crystal  space group  method  result
Sc4SiTe3  P2/c  HSE06 hybrid DFT  calculated E_gap with SO coupling 0.00 eV
BaPt₃Ge₃  Pm-3n  r2SCAN meta-GGA  volume per atom 23.2 Å^3/atom
SrMg2CrH8  P-3m1  r2SCAN meta-GGA  plasma energy 1.49 eV; rms electron group velocity at E_F 2.53 ×10⁵ m/s; resistivity–mean free path product (ρλ) 58.6 ×10⁻¹⁶ Ω m²; lowest Drude plasma frequency 0.60 eV; max. plasma freq. 1.77 eV; figure of merit ρλ along the optimal transport axis 41.5 ×10⁻¹⁶ Ω m²
MnRh2O4  Fd-3m  r2SCAN+U  shear modulus G 50.6 GPa; elastic modulus 139 GPa; Poisson's ratio 0.38; theoretical density 6.70 g/cc; bulk modulus B 189 GPa; Ranganathan–Ostoja-Starzewski anisotropy index 0.21
BaPd₃In  Imma  r2SCAN meta-GGA  optical dielectric constant (real part, 633 nm) 1.4; imaginary dielectric function ε_2(633 nm) 21
Rh3PtZn4  P4/mmm  r2SCAN meta-GGA  ratio of absorption cross-section to particle volume for a small sphere suspended in water at wavelengths of 400 to 700 nm 19 μm²/μm³; ratio of absorption cross-section to particle volume for a small sphere suspended in water at wavelengths of 700 to 1350 nm 6.6 μm²/μm³
NbNiB3  Cmcm  r2SCAN meta-GGA  n(Nb 4d) per atom summed over filled states 4.1; centre of gravity of the occupied Nb 4d states with respect to the Fermi energy -4.54 eV; n(Ni 3d) per atom summed over filled states 8.7; centre of gravity of the occupied Ni 3d states with respect to the Fermi energy -2.71 eV; n(B 2p) per atom summed over filled states 2.5; centre of gravity of the occupied B 2p states with respect to the Fermi energy -5.76 eV
copper bismuth oxide (Bi₂CuO₄)  I4/mmm  r2SCAN meta-GGA  basal-plane hole effective mass 0.44 m_0; m*_h,∥c 7.5 m_0
MgAg₇In₄  P-1  r2SCAN meta-GGA  ρλ along the worst axis 21.0 ×10⁻¹⁶ Ω m²
Ba₃Ag₃Au₂  Cmcm  r2SCAN meta-GGA  mean Bader basin volume V_Bader of Ba 29.6 Å³; mean Bader basin volume V_Bader of Ag 31.1 Å³; mean Bader basin volume V_Bader of Au 32.9 Å³
Ba₂SnGe₃  Fmmm  r2SCAN meta-GGA  optical dielectric constant (real part, 633 nm) 1.4; imaginary dielectric function ε_2(633 nm) 9.6
RbCaAs  P4/nmm  r2SCAN+rVV10 shifted to the HSE06 gap  ordinary refractive index at 589 nm 2.68; refractive index at 589 nm for light polarized along c 2.66
C₁₀H₈CaF₄O₆  C2/c  r2SCAN+rVV10 shifted to the HSE06 gap  static index of refraction (electronic only) 1.57; ion-clamped dielectric constant 2.46; real part of the complex refractive index at 589 nm 1.60; optical birefringence (λ → ∞) 0.175; double refraction for 589 nm light 0.193; V-number 26
NaTl₃Tc₂O₈  C2/m  r2SCAN meta-GGA  absolute value of the nuclear quadrupole coupling constant of technetium 24.4 MHz; highest Tc NQR frequency 4.05 MHz
Yb₂RuB₆  Pbam  r2SCAN meta-GGA  magnetic moment per atom 0.00 μB/atom
PbNi₆Mn₂Te₃O₁₈  P6₃/m  r2SCAN+U  formation energy -1.42 eV atom⁻¹
Ag4ICl3  I-42m  r2SCAN+rVV10 shifted to the HSE06 gap  static index of refraction (electronic only) 1.96; ion-clamped dielectric constant 3.83; real part of the complex refractive index at 589 nm 2.04; optical birefringence (λ → ∞) 0.005; double refraction for 589 nm light 0.007; direct absorption onset at α = 1 μm⁻¹ 2.58 eV
RhPd₂Pt  P4/mmm  r2SCAN meta-GGA  magnetic moment per atom 0.61 μB/atom
NbPdSi  Pnma  r2SCAN meta-GGA  ħω_p (intraband, unscreened) 2.82 eV; lowest principal unscreened plasma frequency 2.69 eV; lowest plasmon energy 20.52 eV; solar absorptance at zero transmittance 46 %; daylight transmittance of a 10 nm film 20 %; hyperbolic bandwidth 0.00 eV
ZrTa₃N₆  P2₁/m  r2SCAN meta-GGA  44 component of the elastic stiffness tensor in Voigt notation 159 GPa; 55 component of the elastic stiffness tensor in Voigt notation 146 GPa; 66 component of the elastic stiffness tensor in Voigt notation 112 GPa; 15 component of the elastic stiffness tensor in Voigt notation 24.9 GPa; 25 component of the elastic stiffness tensor in Voigt notation -11.5 GPa; 35 component of the elastic stiffness tensor in Voigt notation 6.2 GPa
V₄WRh  C2/m  r2SCAN meta-GGA  imaginary part of the interband dielectric function at 0.5 eV 89; imaginary part of the interband dielectric function at 0.75 eV 59; imaginary part of the interband dielectric function at 1 eV 56; imaginary part of the interband dielectric function at 1.25 eV 49; imaginary part of the interband dielectric function at 1.5 eV 44; imaginary part of the interband dielectric function at 2 eV 33
KSnMoF6  P3  r2SCAN+U  n(Mo 4d) per atom summed over filled states 3.9; centre of gravity of the occupied Mo 4d states with respect to the top of the valence band -2.55 eV; n(F 2p) per atom summed over filled states 5.6; centre of gravity of the occupied F 2p states with respect to the top of the valence band -4.30 eV
Sc4NiPt3  Pmmm  r2SCAN meta-GGA  Sc 3d projected DOS at the Fermi level (states/eV per Sc atom) 0.51; Ni 3d projected DOS at the Fermi level (states/eV per Ni atom) 0.64; Pt 5d projected DOS at the Fermi level (states/eV per Pt atom) 0.24
YPd9Ga2  P4/mmm  r2SCAN meta-GGA  volume per atom 15.5 Å^3/atom